Simulation summary

formula; symmetry; functional; cell volume per atom [Å3/atom]
GaFeBa2; R3m; DFT-PBEsol; 34